Relaxed structures from a DFT study of Cr at the Σ9 (114)[1-10] symmetric tilt grain boundary in bcc Mo

They can include metastable forms and reference structures, such as a clean host or a free molecule. Learned potentials proposed many of the starting structures, and made any amorphous part.

A periodic cell (CrMo143), relaxed in r2SCAN with the first 20 atoms held:
144
Lattice="8.9117 0 0 0 9.4523 0 0 0 27.2938" pbc="T T T"
Mo 1.114 3.699 0.082
Mo 5.57 3.699 0.082
Mo 3.342 8.425 0.082
Mo 7.798 8.425 0.082
Mo 1.114 1.07 0.304
Mo 5.57 1.07 0.304
Mo 3.342 5.796 0.304
Mo 7.798 5.796 0.304
Mo 3.342 3.192 1.466
Mo 7.798 3.192 1.466
Mo 1.114 7.918 1.466
Mo 5.57 7.918 1.466
Mo 3.342 0.528 25.355
Mo 7.798 0.528 25.355
Mo 1.114 5.255 25.355
Mo 5.57 5.255 25.355
Mo 3.342 3.078 26.033
Mo 7.798 3.078 26.033
Mo 1.114 7.804 26.033
Mo 5.57 7.804 26.033
Mo 3.342 0.626 2.096
Mo 7.798 0.626 2.097
Mo 1.114 5.352 2.095
Mo 5.57 5.352 2.096
Mo 1.115 2.664 2.871
Mo 5.571 2.663 2.87
Mo 3.343 7.39 2.87
Mo 7.799 7.39 2.87
Mo 1.115 0.063 3.567
Mo 5.571 0.063 3.567
Mo 3.343 4.789 3.566
Mo 7.799 4.789 3.567
Mo 3.342 2.132 4.362
Mo 7.798 2.132 4.361
Mo 1.114 6.86 4.361
Mo 5.57 6.859 4.361
Mo 1.115 4.257 5.062
Mo 5.571 4.257 5.062
Mo 3.343 8.984 5.063
Mo 7.798 8.983 5.063
Mo 1.114 1.625 5.834
Mo 5.57 1.627 5.831
Mo 3.341 6.353 5.829
Mo 7.799 6.353 5.829
Mo 3.341 3.738 6.544
Mo 7.799 3.738 6.544
Mo 1.114 8.465 6.546
Mo 5.57 8.465 6.545
Mo 3.34 1.093 7.343
Mo 7.798 1.093 7.343
Mo 1.113 5.822 7.338
Mo 5.569 5.821 7.337
Mo 1.113 3.208 8.048
Mo 5.569 3.208 8.045
Mo 3.339 7.936 8.049
Mo 7.798 7.936 8.049
Mo 1.112 0.576 8.82
Mo 5.568 0.581 8.806
Mo 3.341 5.306 8.801
Mo 7.796 5.307 8.801
Mo 3.342 2.696 9.523
Mo 7.796 2.696 9.523
Mo 1.113 7.431 9.525
Mo 5.569 7.43 9.518
Mo 3.333 0.04 10.323
Mo 7.805 0.04 10.323
Mo 1.113 4.764 10.302
Mo 5.569 4.769 10.305
Mo 1.114 2.159 11.031
Mo 5.57 2.167 11.014
Mo 3.334 6.899 11.012
Mo 7.805 6.899 11.012
Mo 3.338 4.19 11.728
Mo 7.801 4.19 11.728
Mo 5.569 8.925 11.733
Mo 1.113 8.96 11.836
Mo 3.303 1.642 12.415
Mo 7.836 1.642 12.416
Mo 1.115 6.369 12.397
Mo 5.57 6.371 12.393
Mo 5.57 1.038 13.735
Cr 1.116 1.079 13.735
Mo 3.333 5.743 13.735
Mo 7.809 5.744 13.735
Mo 1.11 3.575 13.855
Mo 5.567 3.664 13.919
Mo 3.299 8.42 13.868
Mo 7.835 8.42 13.869
Mo 3.306 1.548 15.087
Mo 7.83 1.548 15.086
Mo 1.113 6.278 15.106
Mo 5.569 6.284 15.098
Mo 1.112 8.87 15.636
Mo 3.338 4.108 15.729
Mo 7.797 4.108 15.728
Mo 5.567 8.847 15.726
Mo 1.112 2.068 16.476
Mo 5.567 2.073 16.496
Mo 3.333 6.809 16.492
Mo 7.803 6.809 16.492
Mo 1.112 4.672 17.192
Mo 5.568 4.677 17.188
Mo 3.333 9.399 17.178
Mo 7.802 9.399 17.177
Mo 3.342 2.602 17.979
Mo 7.795 2.602 17.979
Mo 1.113 7.334 17.98
Mo 5.569 7.334 17.982
Mo 1.112 0.476 18.671
Mo 5.568 0.48 18.683
Mo 3.34 5.206 18.686
Mo 7.797 5.206 18.686
Mo 1.113 3.105 19.447
Mo 3.34 7.834 19.446
Mo 7.798 7.833 19.446
Mo 5.569 3.106 19.45
Mo 3.34 0.993 20.16
Mo 7.798 0.993 20.16
Mo 1.113 5.721 20.163
Mo 5.569 5.72 20.163
Mo 3.341 3.637 20.96
Mo 7.798 3.637 20.96
Mo 1.114 8.364 20.959
Mo 5.57 8.364 20.959
Mo 1.113 1.521 21.663
Mo 5.57 1.522 21.666
Mo 3.341 6.249 21.668
Mo 7.798 6.249 21.667
Mo 1.114 4.146 22.422
Mo 5.57 4.146 22.422
Mo 3.342 8.873 22.421
Mo 7.798 8.873 22.421
Mo 3.341 2.024 23.141
Mo 7.798 2.024 23.141
Mo 1.114 6.751 23.141
Mo 5.57 6.751 23.141
Mo 3.343 4.683 23.932
Mo 7.798 4.683 23.932
Mo 1.114 9.409 23.931
Mo 5.57 9.409 23.932
Mo 1.115 2.559 24.641
Mo 5.571 2.559 24.642
Mo 3.343 7.285 24.643
Mo 7.799 7.285 24.643

A periodic cell (CrMo143), relaxed in r2SCAN with the first 20 atoms held:
144
Lattice="8.9117 0 0 0 9.4523 0 0 0 27.2938" pbc="T T T"
Mo 1.114 3.699 0.082
Mo 5.57 3.699 0.082
Mo 3.342 8.425 0.082
Mo 7.798 8.425 0.082
Mo 1.114 1.07 0.304
Mo 5.57 1.07 0.304
Mo 3.342 5.796 0.304
Mo 7.798 5.796 0.304
Mo 3.342 3.192 1.466
Mo 7.798 3.192 1.466
Mo 1.114 7.918 1.466
Mo 5.57 7.918 1.466
Mo 3.342 0.528 25.355
Mo 7.798 0.528 25.355
Mo 1.114 5.255 25.355
Mo 5.57 5.255 25.355
Mo 3.342 3.078 26.033
Mo 7.798 3.078 26.033
Mo 1.114 7.804 26.033
Mo 5.57 7.804 26.033
Mo 3.342 0.628 2.094
Mo 7.798 0.628 2.094
Mo 1.114 5.354 2.094
Mo 5.57 5.354 2.094
Mo 1.115 2.667 2.869
Mo 5.571 2.667 2.869
Mo 3.343 7.393 2.867
Mo 7.799 7.393 2.868
Mo 1.115 0.068 3.564
Mo 5.571 0.068 3.564
Mo 3.343 4.794 3.565
Mo 7.799 4.793 3.564
Mo 3.342 2.139 4.359
Mo 7.798 2.138 4.359
Mo 1.114 6.865 4.358
Mo 5.571 6.865 4.358
Mo 1.115 4.264 5.06
Mo 5.571 4.264 5.06
Mo 3.343 8.991 5.061
Mo 7.799 8.991 5.06
Mo 1.115 1.636 5.827
Mo 5.571 1.636 5.827
Mo 3.343 6.362 5.824
Mo 7.799 6.362 5.826
Mo 3.343 3.747 6.542
Mo 7.798 3.747 6.542
Mo 1.115 8.474 6.541
Mo 5.57 8.474 6.541
Mo 3.342 1.104 7.338
Mo 7.798 1.104 7.338
Mo 1.115 5.831 7.335
Mo 5.569 5.831 7.335
Mo 1.114 3.219 8.044
Mo 5.569 3.219 8.044
Mo 3.341 7.948 8.043
Mo 7.797 7.948 8.043
Mo 1.114 0.595 8.802
Mo 5.568 0.595 8.802
Mo 3.341 5.321 8.794
Mo 7.797 5.32 8.797
Mo 3.342 2.713 9.524
Mo 7.798 2.713 9.519
Mo 1.114 7.445 9.515
Mo 5.57 7.445 9.515
Mo 3.342 0.059 10.316
Mo 7.798 0.059 10.312
Mo 1.112 4.782 10.301
Mo 5.571 4.782 10.3
Mo 1.121 2.181 11.025
Mo 5.565 2.181 11.025
Mo 3.343 6.912 11.01
Mo 7.798 6.911 11.011
Mo 3.342 4.215 11.72
Mo 7.798 4.204 11.724
Mo 1.121 8.944 11.738
Mo 5.563 8.944 11.738
Mo 7.8 1.656 12.407
Mo 1.117 6.387 12.392
Mo 5.569 6.387 12.392
Mo 3.343 1.678 12.455
Mo 3.343 5.761 13.732
Mo 7.799 5.762 13.729
Mo 1.163 1.043 13.762
Mo 5.525 1.043 13.762
Mo 3.339 8.415 13.931
Mo 1.124 3.665 13.962
Mo 5.555 3.666 13.961
Mo 7.796 8.406 13.955
Mo 7.797 1.532 15.107
Mo 1.117 6.261 15.111
Mo 5.565 6.261 15.111
Cr 3.341 1.528 15.155
Mo 3.34 4.051 15.699
Mo 7.796 4.095 15.73
Mo 1.126 8.833 15.73
Mo 5.555 8.833 15.73
Mo 1.137 2.055 16.49
Mo 5.544 2.055 16.49
Mo 3.341 6.784 16.505
Mo 7.796 6.791 16.503
Mo 1.117 4.656 17.192
Mo 5.564 4.656 17.193
Mo 3.341 9.405 17.17
Mo 7.796 9.393 17.198
Mo 3.341 2.584 17.977
Mo 7.797 2.592 17.989
Mo 1.116 7.321 17.991
Mo 5.567 7.321 17.991
Mo 1.117 0.468 18.687
Mo 5.566 0.468 18.687
Mo 3.341 5.189 18.682
Mo 7.797 5.193 18.689
Mo 1.114 3.094 19.451
Mo 5.569 3.094 19.451
Mo 3.342 7.822 19.453
Mo 7.798 7.823 19.454
Mo 3.342 0.984 20.166
Mo 7.798 0.986 20.169
Mo 1.115 5.71 20.169
Mo 5.569 5.71 20.169
Mo 3.342 3.628 20.961
Mo 7.798 3.63 20.963
Mo 1.115 8.356 20.964
Mo 5.57 8.356 20.964
Mo 1.114 1.516 21.67
Mo 5.57 1.516 21.67
Mo 3.342 6.241 21.668
Mo 7.798 6.242 21.67
Mo 1.115 4.141 22.424
Mo 5.57 4.141 22.424
Mo 3.342 8.868 22.425
Mo 7.798 8.867 22.425
Mo 3.342 2.02 23.143
Mo 7.798 2.021 23.144
Mo 1.114 6.747 23.144
Mo 5.57 6.747 23.144
Mo 3.343 4.68 23.933
Mo 7.799 4.68 23.933
Mo 1.115 9.407 23.933
Mo 5.571 9.407 23.933
Mo 1.115 2.557 24.644
Mo 5.571 2.557 24.645
Mo 3.343 7.283 24.643
Mo 7.799 7.283 24.644

A periodic cell (CrMo143), relaxed in r2SCAN with the first 20 atoms held:
144
Lattice="8.9117 0 0 0 9.4523 0 0 0 27.2938" pbc="T T T"
Mo 1.114 3.699 0.082
Mo 5.57 3.699 0.082
Mo 3.342 8.425 0.082
Mo 7.798 8.425 0.082
Mo 1.114 1.07 0.304
Mo 5.57 1.07 0.304
Mo 3.342 5.796 0.304
Mo 7.798 5.796 0.304
Mo 3.342 3.192 1.466
Mo 7.798 3.192 1.466
Mo 1.114 7.918 1.466
Mo 5.57 7.918 1.466
Mo 3.342 0.528 25.355
Mo 7.798 0.528 25.355
Mo 1.114 5.255 25.355
Mo 5.57 5.255 25.355
Mo 3.342 3.078 26.033
Mo 7.798 3.078 26.033
Mo 1.114 7.804 26.033
Mo 5.57 7.804 26.033
Mo 3.343 0.624 2.095
Mo 7.798 0.624 2.095
Mo 1.115 5.35 2.096
Mo 5.571 5.351 2.096
Mo 1.116 2.661 2.868
Mo 5.571 2.661 2.868
Mo 3.344 7.388 2.869
Mo 7.8 7.388 2.868
Mo 1.116 0.061 3.565
Mo 5.572 0.061 3.565
Mo 3.344 4.786 3.565
Mo 7.8 4.787 3.565
Mo 3.343 2.129 4.359
Mo 7.799 2.13 4.359
Mo 1.116 6.856 4.359
Mo 5.571 6.856 4.359
Mo 1.117 4.253 5.062
Mo 5.571 4.253 5.062
Mo 3.344 8.98 5.061
Mo 7.8 8.979 5.06
Mo 1.116 1.622 5.827
Mo 5.572 1.622 5.827
Mo 3.344 6.348 5.829
Mo 7.8 6.349 5.826
Mo 3.344 3.732 6.542
Mo 7.799 3.733 6.539
Mo 1.116 8.459 6.54
Mo 5.571 8.459 6.54
Mo 3.343 1.087 7.339
Mo 7.799 1.088 7.335
Mo 1.116 5.812 7.336
Mo 5.57 5.812 7.336
Mo 1.115 3.2 8.046
Mo 5.571 3.2 8.046
Mo 3.343 7.928 8.045
Mo 7.799 7.929 8.041
Mo 1.117 0.573 8.801
Mo 5.568 0.573 8.801
Mo 3.342 5.295 8.806
Mo 7.798 5.3 8.797
Mo 3.343 2.685 9.522
Mo 7.799 2.694 9.511
Mo 1.119 7.424 9.513
Mo 5.568 7.424 9.513
Mo 3.343 0.05 10.33
Mo 7.799 0.039 10.304
Mo 1.122 4.753 10.306
Mo 5.564 4.753 10.306
Mo 1.141 2.152 11.021
Mo 5.547 2.152 11.021
Mo 3.344 6.88 11.008
Mo 7.8 6.887 11.005
Mo 7.8 4.183 11.719
Mo 1.128 8.916 11.729
Mo 5.559 8.916 11.73
Mo 3.344 4.124 11.755
Cr 3.345 1.632 12.332
Mo 7.801 1.643 12.39
Mo 1.118 6.36 12.384
Mo 5.571 6.36 12.384
Mo 1.168 1.062 13.699
Mo 5.521 1.062 13.699
Mo 3.345 5.754 13.725
Mo 7.801 5.761 13.727
Mo 1.109 3.679 13.927
Mo 5.572 3.679 13.926
Mo 3.34 8.406 13.865
Mo 7.797 8.417 13.92
Mo 3.343 1.583 15.048
Mo 7.798 1.554 15.092
Mo 1.118 6.289 15.105
Mo 5.567 6.289 15.105
Mo 3.341 4.125 15.733
Mo 7.797 4.117 15.726
Mo 1.118 8.857 15.704
Mo 5.565 8.857 15.705
Mo 1.119 2.08 16.489
Mo 5.564 2.08 16.489
Mo 3.342 6.814 16.497
Mo 7.798 6.813 16.494
Mo 1.112 4.682 17.195
Mo 5.571 4.681 17.195
Mo 3.341 9.41 17.177
Mo 7.797 9.409 17.183
Mo 3.342 2.608 17.978
Mo 7.798 2.607 17.983
Mo 1.114 7.34 17.987
Mo 5.571 7.34 17.987
Mo 1.116 0.484 18.681
Mo 5.568 0.484 18.681
Mo 3.342 5.212 18.69
Mo 7.798 5.21 18.688
Mo 7.798 7.839 19.449
Mo 1.116 3.11 19.451
Mo 5.569 3.11 19.451
Mo 3.342 7.838 19.451
Mo 3.342 0.997 20.163
Mo 7.798 0.998 20.163
Mo 1.114 5.725 20.167
Mo 5.571 5.725 20.167
Mo 3.343 3.64 20.961
Mo 7.799 3.641 20.961
Mo 1.115 8.368 20.962
Mo 5.571 8.368 20.962
Mo 1.115 1.525 21.668
Mo 5.57 1.525 21.668
Mo 3.342 6.252 21.67
Mo 7.798 6.252 21.67
Mo 1.115 4.149 22.424
Mo 5.571 4.149 22.424
Mo 3.343 8.876 22.423
Mo 7.799 8.875 22.423
Mo 3.342 2.026 23.142
Mo 7.798 2.026 23.142
Mo 1.114 6.753 23.143
Mo 5.57 6.753 23.143
Mo 3.343 4.685 23.933
Mo 7.799 4.685 23.933
Mo 1.115 9.411 23.933
Mo 5.571 9.411 23.933
Mo 1.115 2.56 24.643
Mo 5.571 2.56 24.643
Mo 3.343 7.286 24.644
Mo 7.799 7.286 24.643

A periodic cell (CrMo143, net moment 0.5 μB), relaxed in r2SCAN with the first 20 atoms held:
144
Lattice="8.9117 0 0 0 9.4523 0 0 0 27.2938" pbc="T T T"
Mo 1.114 3.699 0.082
Mo 5.57 3.699 0.082
Mo 3.342 8.425 0.082
Mo 7.798 8.425 0.082
Mo 1.114 1.07 0.304
Mo 5.57 1.07 0.304
Mo 3.342 5.796 0.304
Mo 7.798 5.796 0.304
Mo 3.342 3.192 1.466
Mo 7.798 3.192 1.466
Mo 1.114 7.918 1.466
Mo 5.57 7.918 1.466
Mo 3.342 0.528 25.355
Mo 7.798 0.528 25.355
Mo 1.114 5.255 25.355
Mo 5.57 5.255 25.355
Mo 3.342 3.078 26.033
Mo 7.798 3.078 26.033
Mo 1.114 7.804 26.033
Mo 5.57 7.804 26.033
Mo 3.342 0.628 2.093
Mo 7.798 0.628 2.093
Mo 1.114 5.354 2.092
Mo 5.57 5.354 2.092
Mo 1.115 2.667 2.867
Mo 5.571 2.667 2.867
Mo 3.343 7.394 2.867
Mo 7.799 7.394 2.866
Mo 1.115 0.069 3.563
Mo 5.572 0.068 3.563
Mo 3.343 4.795 3.562
Mo 7.799 4.794 3.561
Mo 3.343 2.139 4.357
Mo 7.798 2.14 4.357
Mo 1.115 6.866 4.356
Mo 5.57 6.866 4.356
Mo 1.116 4.265 5.057
Mo 5.571 4.266 5.057
Mo 3.343 8.992 5.059
Mo 7.799 8.992 5.059
Mo 1.115 1.637 5.824
Mo 5.571 1.637 5.824
Mo 3.343 6.364 5.824
Mo 7.799 6.364 5.822
Mo 3.343 3.749 6.537
Mo 7.799 3.749 6.536
Mo 1.114 8.476 6.539
Mo 5.571 8.476 6.539
Mo 3.342 1.105 7.333
Mo 7.798 1.107 7.333
Mo 1.114 5.833 7.33
Mo 5.57 5.833 7.33
Mo 1.113 3.222 8.038
Mo 5.571 3.222 8.038
Mo 3.342 7.947 8.04
Mo 7.798 7.948 8.041
Mo 1.111 0.597 8.796
Mo 5.571 0.597 8.796
Mo 3.342 5.322 8.792
Mo 7.797 5.321 8.792
Mo 3.342 2.716 9.51
Mo 7.798 2.726 9.514
Mo 1.111 7.442 9.511
Mo 5.573 7.442 9.511
Mo 3.342 0.059 10.305
Mo 7.798 0.069 10.311
Mo 1.096 4.779 10.298
Mo 5.588 4.779 10.298
Mo 1.102 2.2 11.012
Mo 5.584 2.2 11.011
Mo 3.343 6.906 11.009
Mo 7.799 6.894 11.008
Cr 7.799 4.225 11.63
Mo 3.342 4.204 11.702
Mo 1.103 8.933 11.722
Mo 5.582 8.933 11.721
Mo 3.344 1.657 12.388
Mo 7.799 1.744 12.39
Mo 1.107 6.357 12.38
Mo 5.58 6.356 12.38
Mo 1.104 1.032 13.726
Mo 5.583 1.032 13.726
Mo 3.344 5.746 13.723
Mo 7.8 5.656 13.67
Mo 7.795 8.349 13.889
Mo 3.34 8.382 13.937
Mo 1.117 3.651 13.956
Mo 5.562 3.651 13.959
Mo 3.341 1.53 15.107
Mo 7.797 1.522 15.114
Mo 1.101 6.251 15.095
Mo 5.581 6.25 15.094
Mo 3.34 4.095 15.731
Mo 7.796 4.088 15.741
Mo 1.11 8.814 15.722
Mo 5.571 8.814 15.721
Mo 1.113 2.052 16.509
Mo 5.568 2.052 16.509
Mo 3.341 6.78 16.497
Mo 7.796 6.771 16.485
Mo 1.114 4.656 17.199
Mo 5.567 4.656 17.2
Mo 3.341 9.378 17.195
Mo 7.796 9.374 17.194
Mo 3.341 2.584 17.994
Mo 7.797 2.585 17.994
Mo 1.113 7.31 17.988
Mo 5.57 7.31 17.988
Mo 1.112 0.459 18.692
Mo 5.57 0.458 18.692
Mo 3.341 5.189 18.692
Mo 7.797 5.189 18.692
Mo 1.114 3.09 19.46
Mo 5.57 3.09 19.459
Mo 3.342 7.814 19.455
Mo 7.798 7.813 19.454
Mo 3.342 0.978 20.171
Mo 7.798 0.977 20.17
Mo 1.114 5.705 20.172
Mo 5.569 5.705 20.172
Mo 3.342 3.625 20.967
Mo 7.798 3.625 20.967
Mo 1.114 8.35 20.966
Mo 5.57 8.351 20.966
Mo 1.114 1.511 21.673
Mo 5.57 1.511 21.673
Mo 3.342 6.238 21.673
Mo 7.798 6.238 21.673
Mo 1.114 4.138 22.428
Mo 5.57 4.138 22.428
Mo 3.342 8.863 22.427
Mo 7.798 8.863 22.426
Mo 3.342 2.017 23.146
Mo 7.798 2.017 23.146
Mo 1.114 6.744 23.146
Mo 5.57 6.744 23.146
Mo 3.343 4.678 23.934
Mo 7.798 4.678 23.935
Mo 1.115 9.404 23.934
Mo 5.571 9.404 23.934
Mo 1.115 2.555 24.646
Mo 5.571 2.555 24.646
Mo 3.343 7.281 24.646
Mo 7.799 7.281 24.645

A periodic cell (CrMo143), relaxed in r2SCAN with the first 20 atoms held:
144
Lattice="8.9117 0 0 0 9.4523 0 0 0 27.2938" pbc="T T T"
Mo 1.114 3.699 0.082
Mo 5.57 3.699 0.082
Mo 3.342 8.425 0.082
Mo 7.798 8.425 0.082
Mo 1.114 1.07 0.304
Mo 5.57 1.07 0.304
Mo 3.342 5.796 0.304
Mo 7.798 5.796 0.304
Mo 3.342 3.192 1.466
Mo 7.798 3.192 1.466
Mo 1.114 7.918 1.466
Mo 5.57 7.918 1.466
Mo 3.342 0.528 25.355
Mo 7.798 0.528 25.355
Mo 1.114 5.255 25.355
Mo 5.57 5.255 25.355
Mo 3.342 3.078 26.033
Mo 7.798 3.078 26.033
Mo 1.114 7.804 26.033
Mo 5.57 7.804 26.033
Mo 3.342 0.625 2.093
Mo 7.798 0.625 2.093
Mo 1.114 5.351 2.093
Mo 5.57 5.351 2.093
Mo 1.115 2.661 2.865
Mo 5.571 2.661 2.865
Mo 3.343 7.388 2.865
Mo 7.799 7.388 2.865
Mo 1.115 0.06 3.563
Mo 5.571 0.06 3.563
Mo 3.343 4.787 3.562
Mo 7.799 4.787 3.561
Mo 3.343 2.13 4.356
Mo 7.799 2.129 4.356
Mo 1.115 6.856 4.355
Mo 5.571 6.856 4.355
Mo 1.115 4.254 5.056
Mo 5.571 4.254 5.056
Mo 3.343 8.98 5.057
Mo 7.799 8.98 5.058
Mo 1.115 1.623 5.822
Mo 5.571 1.623 5.822
Mo 3.343 6.351 5.822
Mo 7.799 6.351 5.821
Mo 3.343 3.734 6.534
Mo 7.799 3.734 6.534
Mo 1.115 8.46 6.538
Mo 5.571 8.46 6.538
Mo 3.342 1.087 7.331
Mo 7.798 1.087 7.332
Mo 1.114 5.815 7.329
Mo 5.57 5.815 7.329
Mo 1.115 3.202 8.036
Mo 5.569 3.203 8.036
Mo 3.342 7.928 8.038
Mo 7.798 7.927 8.041
Mo 1.114 0.573 8.795
Mo 5.569 0.573 8.795
Mo 3.341 5.304 8.79
Mo 7.797 5.304 8.789
Mo 3.342 2.695 9.506
Mo 7.798 2.696 9.505
Mo 1.113 7.421 9.515
Mo 5.572 7.42 9.515
Mo 3.342 0.033 10.302
Mo 7.798 0.03 10.303
Mo 1.117 4.763 10.293
Mo 5.568 4.763 10.293
Mo 1.115 2.161 11.007
Mo 5.571 2.16 11.007
Mo 3.343 6.887 11.011
Mo 7.799 6.876 11.024
Mo 3.343 4.188 11.712
Mo 7.799 4.183 11.706
Mo 1.111 8.909 11.732
Mo 5.574 8.909 11.732
Mo 3.344 1.641 12.388
Mo 7.799 1.634 12.387
Mo 1.105 6.35 12.4
Mo 5.582 6.349 12.4
Mo 1.101 1.035 13.738
Mo 5.586 1.035 13.739
Mo 3.344 5.734 13.73
Mo 7.8 5.647 13.783
Mo 3.34 8.38 13.947
Mo 7.795 8.353 13.889
Mo 1.083 3.657 13.992
Mo 5.595 3.658 13.99
Mo 3.341 1.546 15.11
Mo 7.797 1.623 15.127
Mo 1.102 6.252 15.116
Mo 5.581 6.251 15.116
Mo 3.341 4.104 15.744
Mo 1.101 8.837 15.725
Mo 5.58 8.836 15.724
Cr 7.797 4.117 15.815
Mo 1.099 2.09 16.505
Mo 5.582 2.09 16.505
Mo 3.341 6.797 16.496
Mo 7.796 6.785 16.5
Mo 1.093 4.671 17.196
Mo 5.589 4.671 17.195
Mo 3.341 9.402 17.194
Mo 7.796 9.407 17.19
Mo 3.342 2.606 17.993
Mo 7.797 2.618 17.987
Mo 1.111 7.33 17.992
Mo 5.571 7.33 17.992
Mo 1.11 0.48 18.69
Mo 5.572 0.48 18.69
Mo 3.341 5.207 18.694
Mo 7.797 5.206 18.693
Mo 1.113 3.107 19.459
Mo 5.571 3.107 19.459
Mo 3.342 7.831 19.454
Mo 7.798 7.833 19.454
Mo 3.342 0.994 20.17
Mo 7.798 0.994 20.171
Mo 1.115 5.721 20.17
Mo 5.569 5.721 20.17
Mo 3.342 3.639 20.967
Mo 7.798 3.638 20.967
Mo 1.114 8.365 20.965
Mo 5.57 8.365 20.965
Mo 1.114 1.523 21.672
Mo 5.57 1.523 21.672
Mo 3.342 6.251 21.673
Mo 7.798 6.251 21.674
Mo 1.115 4.147 22.427
Mo 5.57 4.147 22.427
Mo 3.342 8.873 22.425
Mo 7.798 8.874 22.425
Mo 3.342 2.025 23.145
Mo 7.798 2.025 23.145
Mo 1.114 6.751 23.145
Mo 5.57 6.752 23.145
Mo 3.343 4.684 23.935
Mo 7.799 4.684 23.935
Mo 1.115 9.41 23.935
Mo 5.571 9.41 23.934
Mo 1.115 2.559 24.645
Mo 5.571 2.559 24.645
Mo 3.343 7.286 24.646
Mo 7.799 7.286 24.646

A periodic cell (CrMo143), relaxed in r2SCAN with the first 20 atoms held:
144
Lattice="8.9117 0 0 0 9.4523 0 0 0 27.2938" pbc="T T T"
Mo 1.114 3.699 0.082
Mo 5.57 3.699 0.082
Mo 3.342 8.425 0.082
Mo 7.798 8.425 0.082
Mo 1.114 1.07 0.304
Mo 5.57 1.07 0.304
Mo 3.342 5.796 0.304
Mo 7.798 5.796 0.304
Mo 3.342 3.192 1.466
Mo 7.798 3.192 1.466
Mo 1.114 7.918 1.466
Mo 5.57 7.918 1.466
Mo 3.342 0.528 25.355
Mo 7.798 0.528 25.355
Mo 1.114 5.255 25.355
Mo 5.57 5.255 25.355
Mo 3.342 3.078 26.033
Mo 7.798 3.078 26.033
Mo 1.114 7.804 26.033
Mo 5.57 7.804 26.033
Mo 3.343 0.627 2.093
Mo 7.799 0.627 2.092
Mo 1.115 5.354 2.093
Mo 5.571 5.354 2.092
Mo 1.117 2.666 2.865
Mo 5.572 2.666 2.866
Mo 3.344 7.392 2.866
Mo 7.8 7.393 2.866
Mo 1.117 0.067 3.561
Mo 5.572 0.067 3.561
Mo 3.345 4.793 3.563
Mo 7.801 4.793 3.562
Mo 3.344 2.137 4.357
Mo 7.8 2.138 4.356
Mo 1.117 6.863 4.356
Mo 5.572 6.863 4.356
Mo 1.118 4.263 5.058
Mo 5.573 4.263 5.058
Mo 3.345 8.988 5.058
Mo 7.801 8.989 5.056
Mo 1.117 1.634 5.822
Mo 5.573 1.634 5.822
Mo 3.345 6.359 5.823
Mo 7.801 6.36 5.822
Mo 3.346 3.744 6.539
Mo 7.801 3.746 6.536
Mo 1.119 8.472 6.535
Mo 5.572 8.472 6.535
Mo 3.345 1.098 7.338
Mo 7.801 1.102 7.326
Mo 1.119 5.828 7.331
Mo 5.571 5.827 7.331
Mo 1.119 3.214 8.035
Mo 5.571 3.214 8.035
Mo 7.801 7.944 8.035
Mo 3.345 7.952 8.048
Mo 1.136 0.587 8.789
Mo 5.554 0.587 8.789
Mo 3.345 5.317 8.796
Mo 7.801 5.32 8.793
Mo 3.346 2.688 9.509
Mo 7.802 2.708 9.504
Mo 1.132 7.447 9.501
Mo 5.56 7.447 9.501
Mo 7.802 0.047 10.283
Cr 3.346 0.052 10.265
Mo 1.126 4.776 10.302
Mo 5.566 4.776 10.302
Mo 1.128 2.158 10.986
Mo 5.565 2.158 10.986
Mo 3.347 6.948 10.998
Mo 7.803 6.91 11.007
Mo 3.346 4.179 11.724
Mo 7.803 4.192 11.715
Mo 1.154 8.937 11.666
Mo 5.54 8.936 11.666
Mo 3.348 1.582 12.335
Mo 7.804 1.631 12.375
Mo 1.126 6.393 12.382
Mo 5.569 6.392 12.382
Mo 1.128 1.006 13.709
Mo 5.568 1.006 13.709
Mo 3.347 5.756 13.72
Mo 7.804 5.752 13.726
Mo 1.119 3.643 13.892
Mo 5.567 3.643 13.894
Mo 3.344 8.38 14.01
Mo 7.8 8.38 13.96
Mo 3.345 1.536 15.09
Mo 7.801 1.533 15.098
Mo 1.115 6.257 15.109
Mo 5.575 6.257 15.108
Mo 3.344 4.096 15.723
Mo 7.8 4.094 15.726
Mo 1.115 8.822 15.734
Mo 5.573 8.822 15.734
Mo 1.118 2.056 16.495
Mo 5.571 2.056 16.495
Mo 3.344 6.781 16.505
Mo 7.8 6.782 16.508
Mo 1.117 4.654 17.194
Mo 5.571 4.654 17.194
Mo 3.344 9.388 17.203
Mo 7.8 9.387 17.2
Mo 3.345 2.588 17.99
Mo 7.8 2.588 17.99
Mo 1.117 7.314 17.994
Mo 5.572 7.314 17.994
Mo 1.116 0.466 18.692
Mo 5.572 0.466 18.692
Mo 3.344 5.189 18.693
Mo 7.8 5.189 18.693
Mo 1.116 3.091 19.455
Mo 5.572 3.091 19.455
Mo 3.345 7.82 19.459
Mo 7.8 7.819 19.46
Mo 3.344 0.983 20.174
Mo 7.8 0.983 20.173
Mo 1.116 5.707 20.17
Mo 5.572 5.707 20.17
Mo 3.344 3.627 20.967
Mo 7.8 3.627 20.967
Mo 1.116 8.353 20.967
Mo 5.572 8.353 20.967
Mo 1.116 1.514 21.673
Mo 5.572 1.514 21.673
Mo 3.344 6.24 21.674
Mo 7.8 6.24 21.674
Mo 1.116 4.139 22.427
Mo 5.572 4.139 22.427
Mo 3.344 8.866 22.428
Mo 7.8 8.866 22.428
Mo 3.343 2.019 23.146
Mo 7.799 2.019 23.146
Mo 1.115 6.745 23.145
Mo 5.571 6.745 23.145
Mo 3.344 4.679 23.935
Mo 7.799 4.679 23.935
Mo 1.116 9.405 23.935
Mo 5.571 9.405 23.935
Mo 1.115 2.556 24.646
Mo 5.571 2.556 24.646
Mo 3.343 7.282 24.646
Mo 7.799 7.282 24.646
